[r²SCAN+rVV10] BaAg5S4 in P-1: orbital-resolved DOS at E_F for Ag 4d (eV⁻¹ per Ag atom) = 0.25, orbital-resolved DOS at E_F for Ba 5d (eV⁻¹ per Ba atom) = 0.065, orbital-resolved DOS at E_F for S 3p (eV⁻¹ per S atom) = 0.72